DFT results

| compound | space group | system | method | remark | ordinary Hall effect (OHE) coefficient in a weak a-axis magnetic field at 295 K (negative for electrons) [×10⁻¹⁰ m³/C] | low-field ordinary Hall coeff. (295 K, B ∥ c, n-type negative) [×10⁻¹⁰ m³/C] | low-field ordinary Hall constant at 295 K, averaged over field directions (positive if hole-like) [×10⁻¹⁰ m³/C] |
|---|---|---|---|---|---|---|---|
| Ta3Ru5B2 | P4/mbm | r2SCAN structure | r2SCAN + Boltzmann transport with a constant mean free path | this method missed its lab check; so anisotropic that a polycrystal's value can lie far from the mean | -6.79 | 101 | 29.0 |